At the DFT-r2SCAN level, Ti$_6$GaC$_4$ [Pmmn] shows an atomic volume of 12 Å³/atom. At the r²SCANh level, BiSc$_7$Al$_{24}$N$_{32}$ [Cm] (no spin) shows an atomic volume of 11 Å³/atom.